* Sr3V2O8 (C2), -1.6% (001) biaxial strain: DFT (r2SCAN) (remark: doubtful) mean electron mass 2.24 electron masses
* BaPbTa2O6 (P4/mmm): hybrid DFT (HSE06) (remark: doubtful: it includes the strain energy of another functional's geometry) energy of formation -2.5 eV per atom
* Li2CsAsI6 (R-3): MACE-MPA-0 (machine-learned potential) shear modulus (Hill average) 3.80 GPa, Young's modulus (Hill average) 9.84 GPa, elastic constant C11 22.05 GPa, elastic constant C12 6.73 GPa, elastic constant C13 3.87 GPa, elastic constant C33 8.26 GPa
* Hg4MgSe2Te3 (R3m): DFT (r2SCAN) energy of formation -0.4 eV per atom
* NaLi2Ba3SbBi2 (Ima2): DFT (PBEsol) energy of formation -0.8 eV per atom
* ordered YFe4Si0.5Ge0.5 (Immm): PET-OMat-S (machine-learned potential) energy of formation -0.3 eV per atom
* Fe3GaIn2 (P4/mmm): DFT (r2SCAN) (remark: doubtful: it relaxed to a cell whose proportions differ from the given one's by over 8%) lowest optical phonon at the zone centre (negative if imaginary) 29.18 cm⁻¹
* SmSc2O4Cl (P4/mmm): hybrid DFT (HSE06) volume 15 Å³ per atom
* Sc2Ni2O7 (Fd-3m): DFT (PBEsol) volume 10 Å³ per atom
* Mg2LaTaO6 (R-3), at 7.5 GPa: DFT (r2SCAN) volume 12 Å³ per atom
* monoclinic WO3 (P21/c), +1% biaxial strain in the (010) plane: DFT (PBEsol) longest distance from W to its first shell of neighbours 2.106 Å, strain normal to the (010) plane -0.263 %
* ordered CrS1.5Se0.5 (P3m1), +1% (0001) biaxial strain: rev-vdW-DF2 volume 17 Å³ per atom
* Ca2CdO2I2 (C2/m): r2SCANh theoretical band gap 3.9 eV
* VMnIrRh (Pmmm), +4.5% (001) biaxial strain: PBEsol+DMFT largest lasting moment of a d shell in the paramagnet 2.049 μB, largest instantaneous moment of a d shell 2.788 μB
* Ba3As2Sb (P-62m): rMS-RPBEl theoretical smallest direct gap 0.701 eV
* CsB3S5 (P1), -1.5% uniaxial strain along [100]: optB88-vdW (remark: doubtful) hole mass (harmonic mean over directions) 2.138 m_e